DFT (r2SCAN) gives Hg on In's site in bixbyite In2O3 (space group Ia-3) (on the In site with 6 O neighbours at a mean 2.19 Å, net spin 0 μB at charge +1 and 1 μB at charge 0) (remark: such energies were too low in their lab check) a vertical emission energy for radiative capture of an electron by the defect in charge state +1 of 0.52 eV. HISS predicts that the Si–Bi complex (Si(i)–Bi(Si)) in diamond cubic Si (space group Fd-3m) (net magnetization 1 μB (q = +2), 0 μB (q = +1), metastable geometry for q = +2) (remark: one charge is never the lowest (negative U); the pair isn't bound at some charges; such values missed their lab check) has a vertical emission energy for radiative capture of an electron by the defect in charge state +2 of 0.72 eV and a vertical optical ionization energy, hole to the valence band, initial charge state +2 of 0.70 eV. DD-r2SCAN gives the vacancy–F complex (V(O)–F(O)) in quartz (O2Si) (space group P3221) (total spin moment of 0 μB in the +1 charge state and 1 μB in the 0 charge state) (remark: such values missed their lab check) a vertical emission energy for radiative capture of an electron by the defect in charge state +1 of 1.26 eV, a vertical photoionization energy for electron emission from charge state 0 of 6.09 eV, an Eem^vert (h⁺ capture, initial q = 0) of 4.49 eV and a vertical optical ionization energy, hole to the valence band, initial charge state +1 of 9.32 eV. HISS gives an oxygen divacancy (V(O)–V(O)) in monoclinic HfO2 (space group P21/c) (O sites: CN = 3 to Hf, d_avg = 2.08 Å, and CN = 3 to Hf, d_avg = 2.08 Å, M = 1 μB (q = +3), 0 μB (q = +2)) (remark: the pair isn't bound at some charges; such values missed their lab check) a vertical emission energy for radiative capture of an electron by the defect in charge state +3 of 1.56 eV and a vertical photoionization energy for electron emission from charge state +2 of 3.62 eV. DFT (r2SCAN) gives the vacancy–Sc complex (V(Al)–Sc(Al)) in 2H-AlN (net magnetization 2 μB (q = +1), 3 μB (q = 0), metastable geometry for q = 0) (remark: the spin is unsure; may be a broken-symmetry spin state; the pair isn't bound at some charges; such energies were too low in their lab check) a vertical emission energy for radiative capture of an electron by the defect in charge state +1 of 4.21 eV and a vertical optical ionization energy, hole to the valence band, initial charge state +1 of 0.69 eV. DFT (r2SCAN) gives the O–H complex (O(i)–H(i)) in monoclinic Ga2O3 (net magnetization 1 μB (q = 0), 0 μB (q = -1), metastable geometry for q = -1) (remark: one charge is never the lowest (negative U); the host also self-traps holes; such energies were too low in their lab check) an Eem^vert (h⁺ capture, initial q = -1) of 0.30 eV. DFT (r2SCAN) predicts that a Co substitutional on La in A-La2O3 (total spin moment of 2 μB in the -2 charge state and 1 μB in the -3 charge state) (remark: it has rearranged away from the named sites; the host also self-traps holes; such energies were too low in their lab check) has an Eem^vert (h⁺ capture, initial q = -3) of 3.12 eV. HISS predicts that a Hg substitutional on Ti in rutile O2Ti (space group P42/mnm) (total spin moment of 1 μB in the -1 charge state and 0 μB in the -2 charge state) (remark: one charge is never the lowest (negative U); depends on the cell's size; such values missed their lab check) has a vertical emission energy for radiative capture of an electron by the defect in charge state -1 of 1.93 eV and a vertical photoionization energy for electron emission from charge state -2 of 4.00 eV. DD-r2SCAN predicts that the vacancy–Si complex (V(C)–Si(C)) in 4H-CSi (space group P63mc) (hk configuration on C sites, total magnetic moment 0 μ_B for q = 0 and 1 μ_B for q = -1) (remark: such values missed their lab check) has a vertical emission energy for radiative capture of an electron by the defect in charge state 0 of 0.14 eV, a vertical photoionization energy for electron emission from charge state -1 of 1.22 eV, an Eem^vert (h⁺ capture, initial q = -1) of 2.28 eV and a vertical optical ionization energy, hole to the valence band, initial charge state 0 of 3.37 eV. hybrid DFT (HSE06) predicts that the Mn–Ge complex (Mn(Ga)–Ge(Ga)) in hexagonal GaN (total spin moment of 4 μB in the +1 charge state and 5 μB in the 0 charge state) (remark: such energies were too low in their lab check) has a vertical emission energy for radiative capture of an electron by the defect in charge state +1 of 1.29 eV, a vertical photoionization energy for electron emission from charge state 0 of 2.66 eV, an Eem^vert (h⁺ capture, initial q = 0) of 0.55 eV and a vertical optical ionization energy, hole to the valence band, initial charge state +1 of 1.93 eV. HISS gives a vacancy of O next to a vacancy of Zr in HfZrO4 (space group Pc) (on the O site with 1 Hf + 2 Zr neighbours at a mean 2.11 Å, net spin 1 μB at charge +1 and 0 μB at charge 0, in a metastable form at charge +1) (remark: such values missed their lab check) a vertical emission energy for radiative capture of an electron by the defect in charge state +1 of 3.46 eV and a vertical photoionization energy for electron emission from charge state 0 of 6.44 eV. hybrid DFT (HSE06) gives As on O's site in wurtzite ZnO (space group P63mc) (net spin 2 μB at charge +1 and 1 μB at charge 0) (remark: such energies were too low in their lab check) a vertical emission energy for radiative capture of an electron by the defect in charge state +1 of 0.53 eV, a vertical photoionization energy for electron emission from charge state 0 of 1.84 eV, an Eem^vert (h⁺ capture, initial q = 0) of 0.71 eV and a vertical optical ionization energy, hole to the valence band, initial charge state +1 of 2.02 eV.